Computed values

When interstitial B in TiN (Fm-3m) (another low site, B next to 4 N, 1.84 Å from the nearest ideal N site) is calculated with DFT-r2SCAN (remark: not checked against measurements), the relative energy (above r2SCAN's most stable site, which has B next to 3 N and 1 Ti; without zero-point energy) is 0.06 eV.

We ran r²SCAN+rVV10 on rescaled r²SCAN geometries on H at an interstitial site (H_{i}) in cubic tungsten (Pm-3n, #223) (additional low-lying site, H in 4-fold W coordination, offset by 1.79 Å from the nearest unrelaxed W position) (remark: not checked against measurements) and found that its relative energy (above r2SCAN's most stable site, which has H next to 4 W; without zero-point energy) is 0.24 eV.

We ran PBEsol on rescaled r²SCAN geometries on interstitial C in TaN (P-6m2) (another low site, C takes a site of N and pushes that atom out, C next to 1 N, host N displaced off the lattice sites, 0.61 Å from the nearest ideal N site) (remark: not checked against measurements) and found that its relative energy (above r2SCAN's most stable site, which has C next to 1 N, host N displaced off the lattice sites; without zero-point energy) is -0.17 eV.

When interstitial P in Cu (Fm-3m) (another low site, P next to 7 Cu, 1.56 Å from the nearest ideal Cu site) is calculated with PBEsol on rescaled r²SCAN geometries (remark: not checked against measurements), the relative energy (above r2SCAN's most stable site, which has P next to 6 Cu, host Cu displaced off the lattice sites; without zero-point energy) is 0.04 eV.

When B at an interstitial site (B_{i}) in orthorhombic rhodium silicide (Pnma, #62) (another low-lying interstitial site, boron adjacent to 3 rhodium and 4 silicon atoms, 1.66 Å from the nearest rhodium position in the perfect crystal) is calculated with PBEsol on rescaled r²SCAN geometries (remark: not checked against measurements), the relative energy (above r2SCAN's most stable site, which has B next to 4 Si and 5 Rh; without zero-point energy) is 0.24 eV.

We ran PBEsol on rescaled r²SCAN geometries on H at an interstitial site (H_{i}) in orthorhombic molybdenum mononitride (Pnma, #62) (additional low-lying site, H in 1-fold N coordination, offset by 1.08 Å from the nearest unrelaxed N position) (remark: not checked against measurements) and found that its relative energy (above r2SCAN's most stable site, which has H next to 3 Mo and 4 N; without zero-point energy) is 0.53 eV.

We ran PBEsol on rescaled r²SCAN geometries on H at an interstitial site (H_{i}) in hexagonal AlCTa2 (P6_3/mmc, #194) (additional low-energy H_i geometry, neighbours Ta ×3, Al ×3, C ×1, nearest perfect-lattice Ta site at 2.09 Å) (remark: not checked against measurements) and found that its relative energy (above r2SCAN's most stable site, which has H next to 3 Al and 2 Ta; without zero-point energy) is -0.05 eV.

We ran PBEsol on rescaled r²SCAN geometries on H at an interstitial site (H_{i}) in cubic trimolybdenum silicide (Pm-3n, #223) (another low-lying configuration, hydrogen surrounded by 3 molybdenum and 1 silicon atoms, 1.75 Å from the nearest silicon position in the pristine host) (remark: not checked against measurements) and found that its relative energy (above r2SCAN's most stable site, which has H next to 4 Mo; without zero-point energy) is 0.08 eV.